Ag4Cu3 in R-3m, neutral Ag-on-Cu antisite (next to 12 Cu), 28-atom cell, Ag-rich | r²SCAN | E_form: 0.22 eV
Y5Ni2As in Fmmm, neutral Y vacancy defect (Vac_Y) (3-fold site), 32-atom cell, from the pure elements | PET-OMat-S (machine-learned potential) | E_form: 1.62 eV
YGaF6 in Fm-3m, neutral Y vacancy, 32-atom cell, from the pure elements | HSE (remark: doubtful: it includes the strain energy of another functional's geometry) | E_form: 24.36 eV
La3VAlS7 in P63, neutral La vacancy defect (Va_La), 24-atom cell, from the pure elements | MACE-MPA-0 (machine-learned potential) (remark: not the ground state) | E_form: 5.42 eV
Bi3SbS3Te3 in Cm, neutral Te-on-S antisite (Te_S) (next to 3 Bi and 3 Sb), 30-atom cell, from the pure elements | r2SCAN+D3(BJ)-ATM | E_form: 0.63 eV
La3Te2S in P-3m1, neutral La vacancy defect (Vac_La) (next to 6 Te), 24-atom cell, from the pure elements | GGA-PBEsol | E_form: 1.70 eV
CsVP2S7 in C2, neutral S vacancy defect (Va_S) (site 4 of 4), 33-atom cell, from the pure elements | SOGGA11 (remark: doubtful: it includes the strain energy of another functional's geometry) | E_form: 0.57 eV
CaSn2Sb in P4/mmm, neutral O interstitial (O_i), 32-atom cell, from the pure elements | r²SCAN | E_form: -2.23 eV
MgMnPd14 in P4/mmm, neutral Pd vacancy defect (Vac_Pd) (site 1 of 5), 32-atom cell, from the pure elements | r²SCAN | E_form: 1.32 eV
CsMnCrF6 in P312, neutral Li interstitial (Li_i), 27-atom cell, from the pure elements | rSCAN (remark: doubtful: it includes the strain energy of another functional's geometry) | E_form: -1.17 eV
ordered PbS0.875Se0.125 in Cmmm, neutral Se-on-S antisite (Se_S) (site 3 of 3), 32-atom cell, from the pure elements | HSE (remark: doubtful: it includes the strain energy of another functional's geometry) | E_form: 0.05 eV
Ti2PtCu in P4/mmm, neutral C interstitial (C_i), 32-atom cell, from the pure elements | PET-OMat-S (machine-learned potential) | E_form: -0.37 eV
MgCdZn4S6 in R3m, neutral Cd vacancy defect (Vac_Cd), 48-atom cell, from the pure elements | HSE (remark: doubtful: it includes the strain energy of another functional's geometry) | E_form: 4.77 eV
CrCo2GaC in P4/mmm, neutral Ga vacancy, 30-atom cell, from the pure elements | GGA-PBEsol | E_form: 2.51 eV
SrPd2Bi2 in P-1, neutral native Pd interstitial (Pd_i), 30-atom cell, from the pure elements | vdW-DF-cx (remark: doubtful: it includes the strain energy of another functional's geometry) | E_form: -0.07 eV
Ru6CoCuAl8 in P4/mmm, neutral Co-on-Ru antisite (Co_Ru) (site 3 of 4), 32-atom cell, from the pure elements | DFT-LDA (remark: doubtful: it includes the strain energy of another functional's geometry) | E_form: 0.09 eV